Task: estimate the optB88-vdW//rev-vdW-DF2 result for the reaction Ru(CH2CHCHCH2)(PhEt)* → Ru(PhEt)* + CH2CHCHCH2* on Ru(10-15) precovered with 1.2 PhEt per nm² (1.69 nm² cell, PhEt: ethylbenzene) (remark: the same calculation in rev-vdW-DF2 missed its lab check on clean surfaces' barriers; the barrier may be too high, as the path starts above the reactants' lowest state; the saddle has no imaginary mode on a rigid slab).
Answer: transition-state level on the energy profile, with the gas-phase reactant as zero -4.22 eV